Simulation summary

We ran r²SCAN on HSE06 geometries on Cd at the In position (CdIn) in cubic diindium trioxide (charge +1, spin 1, on the In site with 6 O at a mean 2.19 Å, about C2 symmetry, nucleus: O with 3 In at 2.19 to 2.29 Å and 1 Cd at 2.36 Å, with the most spin, mean of 2 alike) (remark: a lower, rearranged state exists; in a test radical the isotropic part was over 25% off the all-electron value) and found that its ¹⁷O A_iso is -28.0 MHz and its anisotropic part b of the ¹⁷O hyperfine interaction (A∥ = a_iso + 2b) is -35.8 MHz.

We ran r2SCAN on Tc at the Si position (TcSi) in β-trisilicon tetranitride (total magnetization (μB): 0 for q = -1, 1 for q = -2) (remark: this method missed its lab check) and found that its charge-state transition level (−2/−1) referenced to the VBM is 4.09 eV and its charge-state transition level (−2/−1) under the CBM is 0.90 eV.

We ran r2SCAN on a complex of an Al monovacancy and Mg at the Al position (VAl–MgAl) in 2H-aluminium nitride (total magnetization (μB): 2 for q = 0, 3 for q = -1) (remark: the spin is unsure; may be a broken-symmetry spin state; such values missed their lab check) and found that its luminescence band width at 0 K for capture of an electron by the defect with charge 0 is 0.43 eV.

When an O atom (bonded to 1 Ga and 3 Zn; 3.37 Å from the defect) at interstitial H (charge -1; as a hydroxyl; nearest metals Ga at 2.3 Å, Zn at 2.4 Å, Zn at 2.6 Å, Zn at 2.7 Å and Zn at 3.0 Å) in a-GaZnO (Ga:Zn = 1:2) is calculated with r2SCAN (remark: such values missed their lab check; a learned potential made the glass; metals trap two of the electrons, and in HSE06 such forms are almost never as stable as charge +1; includes a lasting rearrangement of the glass), the ¹⁷O quadrupolar coupling constant C_Q is -3.26 MHz and the electric field gradient asymmetry parameter is 0.61.

When an H atom (neighbours Zn at 1.68 Å (which has 3 O), In at 2.13 Å (5 O); nearest O at 2.69 and 3.08 Å) at an O vacancy holding one H (charge 0; as H on metal; the missing O was bonded to 2 In and 1 Zn; nearest metals In at 2.1 Å, Zn at 2.2 Å, In at 2.4 Å, Ga at 3.1 Å and Ga at 3.8 Å) in low-density non-crystalline InGaZnO₄ (mass density 4.75 g/cm³) is calculated with r2SCAN (remark: a learned potential made the glass; it may ionize in a larger cell; this form is never the stable one in HSE06), the s-projected atomic spin population (PAW sphere) is 0.014 electrons.

We ran r²SCAN on HSE06 geometries on P on Si's site next to vanadium (V, which isn't a vacancy) on Si's site in 4H-SiC in P63mc (4H polytype, charge +1, spin 1/2, on the quasi-cubic site of Si and the quasi-cubic site of Si, about C1 symmetry, nucleus: V with 4 C at 1.95 to 2.00 Å, part of the defect and with the most spin) and found that its ∫(ρ↑ − ρ↓) dV over the atom's Voronoi cell is 0.973 electrons.

We ran LAK on r²SCAN geometries on an O atom (bonded to 4 Zn; 2.78 Å from the defect) at an O vacancy holding two H (charge 0; as two H on metals; the missing O was bonded to 4 Zn; nearest metals Zn at 1.6 Å, Zn at 2.1 Å, Zn at 2.1 Å, Zn at 2.7 Å and Zn at 3.5 Å) in a-GaZnO (Ga:Zn = 1:5) (remark: such values missed their lab check; a learned potential made the glass; includes a lasting rearrangement of the glass) and found that its ¹⁷O quadrupolar coupling constant C_Q is -1.13 MHz.

When interstitial Nb (Nbᵢ) in tetragonal tungsten silicide (WSi₂) in No. 139 is calculated with RPBE on r²SCAN geometries (remark: not checked against measurements; may not be converged with the cell's size; it pushes an atom of W off its site), the Nb defect formation energy (reference: elemental bulk Nb) is 7.24 eV.

We ran PBEsol on r²SCAN+rVV10 geometries on an MFM capacitor at V = 0 (film: Pca21 Hf₀.₅Zr₀.₅O₂ (001), both electrodes: IrO₂ (100) with O termination) (8 cation planes thick, ordered alloy, rutile IrO2 strained to fit the film, abrupt single-domain model, polarization counted from cubic fluorite, with 1 O added for each outermost cation at its top interface, polarized away from the top interface) (remark: not checked against measurements; the film became distorted at an interface) and found that its Ez in the film (+z along the out-of-plane polarization) is -10.5 MV/cm.

We ran r2SCAN on an In atom (with a share of the trapped electrons; neighbours O at 2.11, 2.14, 2.23 and 2.51 Å; nearest metal Zn at 2.83 Å; 1.56 Å from the defect) at an O vacancy with one H 3.3 Å away (charge -1; as H on metal; the missing O was bonded to 2 In and 2 Zn; the metals nearest to the vacant site are In at 1.6 Å, Zn at 1.8 Å, Zn at 2.0 Å, Zn at 2.3 Å and Zn at 3.6 Å) in amorphous In-Ga-Zn-O (In:Ga:Zn = 5:1:6) (remark: such values missed their lab check, which had only other elements; a learned potential made the glass; it may ionize in a larger cell; metals trap two of the electrons, and in HSE06 such forms are almost never as stable as charge +1) and found that its quadrupole coupling constant C_Q of ¹¹⁵In is 275 MHz and its electric field gradient asymmetry parameter is 0.51.

We ran DD-PBE0 on substitutional Cl at the O site in amorphous Ga₂O₃ (at an O site with original Ga–O bond lengths of 1.86, 1.86 and 1.89 Å) (remark: a learned potential made the glass; not checked against measurements; one site in one model; one of its charges may have a lower form; may include the glass's own relaxation; includes a lasting rearrangement of the glass) and found that its charge-state transition level (−1/+1) under the CBM is 0.36 eV.

We ran PBE0-D3(BJ)//ωB97X-D3(BJ) on the gas-phase ligand exchange MoO2F2 + Al(N(CH3)2)3 → MoO2(N(CH3)2)F + Al(N(CH3)2)2F (remark: not checked against measurements) and found that its ΔrH(298 K) is -90.6 kJ mol⁻¹.